formula; system; method; remark; result
bare Pt(111); "reaction C5H14NSi* + H2O → SiMe3(NMe2) + OH* at a full inhibitor layer of (dimethylamino)trimethylsilane (bound by SiMe3(NMe2) → SiC5H14N* + ½ H2; 1.8 per nm²), 1.67 nm² cell, gas at 10 Pa"; transition-state theory on r²SCAN+rVV10; this method missed its lab check on layers' densities and losses; "decadic logarithm of the rate constant for release of the gaseous product from the surface in s⁻¹ at 250 °C 7.6; log10 of the probability of reaction per gas-surface collision at 250 °C -13.6"
a-Si3N4 with an areal density of 4.3 per nm² for NH2 and 4.3 per nm² for NH; "reaction [C4H11O3Si]* + Mo(CO)6 → [C4H11O3Si]Mo(CO)5* + CO at a full inhibitor layer of butyltrihydroxysilane (bound by Si(nBu)(OH)3 + NH2* → SiC4H11O3* + NH3; 3.4 per nm²), less one molecule per cell,, 1.16 nm² supercell, gas pressure 10 Pa"; transition-state theory on optB88-vdW//r²SCAN+rVV10; "not checked against measurements; its edge-sharing tetrahedra may be unusually reactive; one patch of a glass that a learned potential made; the reference layer relaxed to a lower form; the separated products may be too high; the slab has a lower form; with estimated vibrations"; decadic logarithm of the rate constant for release of the gaseous product from the surface in s⁻¹ at 250 °C 12.5
Si(110):H with one Si–H bond per top-layer atom; reaction Si-H* + SiH4 → Si-SiH3* + H2, 1.25 nm² supercell, gas pressure 10 Pa; transition-state theory on ωB97M-V//r²SCAN+rVV10; not checked against measurements; decadic logarithm of the rate constant for release of the gaseous product from the surface in s⁻¹ at 250 °C 11.7
amorphous HfO2 with 6.7 OH per 100 Å² of surface; reaction Ru(dmbd)(CO)3 → Ru(dmbd)(CO)2* + CO (Ru(dmbd)(CO)3 = tricarbonyl(2,3-dimethylbutadiene)ruthenium), 1.19 nm² supercell, gas pressure 10 Pa; transition-state theory on HSE06-D3(BJ)//r²SCAN+rVV10; "not checked against measurements; one patch of a glass that a learned potential made; other bonds change too"; decadic logarithm of the rate constant for release of the gaseous product from the surface in s⁻¹ at 250 °C 13.0
amorphous SiO2 with 4.1 OH per 100 Å² of surface; "reaction [C2H2N3]* + Ru(tmm)(CO)3 → [C2H2N3]Ru(tmm)(CO)2* + CO (Ru(tmm)(CO)3 = tricarbonyl(trimethylenemethane)ruthenium) at a full inhibitor layer of 1,2,4-triazole (bound by triazole + OH* → C2H2N3* + H2O; 3.4 per nm²), 1.45 nm² supercell, gas pressure 10 Pa"; transition-state theory on optB88-vdW//r²SCAN+rVV10; "not checked against measurements; one patch of a glass that a learned potential made; the slab has a lower form; with estimated vibrations"; decadic logarithm of the rate constant for release of the gaseous product from the surface in s⁻¹ at 250 °C 12.9
amorphous Al2O3 with 7.2 OH per 100 Å² of surface; reaction O-H* + SiH3(nBu) → O-SiH2(nBu)* + H2 (SiH3(nBu) = butylsilane), 1.11 nm² supercell, gas pressure 10 Pa; transition-state theory on ωB97M-V//r²SCAN+rVV10; "not checked against measurements; one patch of a glass that a learned potential made; the slab has a lower form"; decadic logarithm of the rate constant for release of the gaseous product from the surface in s⁻¹ at 250 °C 12.9
H-terminated 4H-SiC(0001) (one H per surface Si atom); reaction Si-H* + BuSH → Si-SBu* + H2 (BuSH = butanethiol), 0.98 nm² supercell, gas pressure 10 Pa; transition-state theory on rev-vdW-DF2//r²SCAN+rVV10; "not checked against measurements; on the hexagonally stacked one of this polytype's two terraces"; decadic logarithm of the rate constant for release of the gaseous product from the surface in s⁻¹ at 250 °C 11.8
OH-terminated a-WO3 (4.1 OH/nm²) as a model for tungsten native oxide; "reaction O-H* + HfCl4 → O-HfCl3* + HCl at a full inhibitor layer of acetic acid (bound by AcOH + OH* → C2H3O2* + H2O; 3.4 per nm²), 1.46 nm² supercell, gas pressure 10 Pa"; transition-state theory on optB88-vdW//r²SCAN+rVV10; "not checked against measurements; one patch of a glass that a learned potential made; with estimated vibrations"; decadic logarithm of the rate constant for release of the gaseous product from the surface in s⁻¹ at 250 °C 13.0
clean Cu(111) surface; "reaction C6H13S* + H2O → HexSH + OH* at a full inhibitor layer of hexanethiol (bound by HexSH → C6H13S* + ½ H2; 6.1 per nm²), 1.48 nm² supercell, gas pressure 10 Pa"; transition-state theory on optB88-vdW//r²SCAN+rVV10; r2SCAN+rVV10 missed its lab check on layers' densities and losses; decadic logarithm of the rate constant for release of the gaseous product from the surface in s⁻¹ at 250 °C 12.6
amorphous TiO2 with 4.1 OH per nm²; reaction O-H* + MoCp2H2 → O-MoH(C5H5)2* + H2 (MoCp2H2 = bis(cyclopentadienyl)dihydridomolybdenum), 1.46 nm² cell, gas at 10 Pa; transition-state theory on rev-vdW-DF2//r²SCAN+rVV10; "not checked against measurements; one patch of a glass that a learned potential made"; decadic logarithm of the rate constant for release of the gaseous product from the surface in s⁻¹ at 250 °C 12.6
clean Ru(0001) surface; "reaction C6H17N2Si* + H2 → SiMe2(NMe2)2 + H* at a full inhibitor layer of bis(dimethylamino)dimethylsilane (bound by SiMe2(NMe2)2 → SiC6H17N2* + ½ H2; 1.9 per nm²), 1.57 nm² supercell, gas pressure 10 Pa"; transition-state theory on r²SCAN+rVV10; "this method missed its lab check on layers' densities and losses; the reference surface relaxed to a lower form"; "decadic logarithm of the rate constant for release of the gaseous product from the surface in s⁻¹ at 250 °C 9.2; log10 of the probability of reaction per gas-surface collision at 250 °C -4.6"
bare Mo(110); "reaction C6H13* + H2 → C6H14 + H* at a full inhibitor layer of hexanethiol (bound by HexSH → C6H13* + S* + ½ H2; 2.6 per nm²), 1.54 nm² cell, gas at 10 Pa"; transition-state theory on r²SCAN+rVV10; this method missed its lab check on layers' densities and losses; "decadic logarithm of the rate constant for release of the gaseous product from the surface in s⁻¹ at 250 °C 10.7; log10 of the probability of reaction per gas-surface collision at 250 °C -3.8"
hydroxylated monoclinic ZrO2(-111) with 4.5 bridging OH nm⁻²; "reaction [C4H8O]H* + Hf(NMe2)4 → [C4H8O]Hf(NMe2)3* + HNMe2 (Hf(NMe2)4 = tetrakis(dimethylamido)hafnium) at a full inhibitor layer of butanal (bound by butanal + H* → C4H9O*; 3.0 per nm²), 1.33 nm² supercell, gas pressure 10 Pa"; transition-state theory on optB88-vdW//r²SCAN+rVV10; "not checked against measurements; with estimated vibrations"; decadic logarithm of the rate constant for release of the gaseous product from the surface in s⁻¹ at 250 °C 12.9
Si0.5Ge0.5(100)-(2×1) slab with one H adsorbed on each atom of the surface dimers; reaction Ge-H* + SiH4 → Ge-SiH3* + H2, 1.22 nm² supercell, gas pressure 10 Pa; transition-state theory on HSE06-D3(BJ)//r²SCAN+rVV10; "not checked against measurements; one random arrangement of the alloy"; decadic logarithm of the rate constant for release of the gaseous product from the surface in s⁻¹ at 250 °C 12.4
amorphous Ta2O5 with 4.7 OH per nm², carrying the product of MoCl5 → MoCl4* + Cl* (with one of the surface's O pulled off it and onto the Mo in the product's settled form); reaction MoOCl4* + H2 → MoHOCl3* + HCl, 1.27 nm² cell, gas at 10 Pa; transition-state theory on r²SCAN+rVV10; "not checked against measurements; one patch of a glass that a learned potential made; the precursor's own reaction is doubtful; the reference surface relaxed to a lower form; the slab has a lower form"; "decadic logarithm of the rate constant for release of the gaseous product from the surface in s⁻¹ at 250 °C 11.5; log10 of the probability of reaction per gas-surface collision at 250 °C -13.1"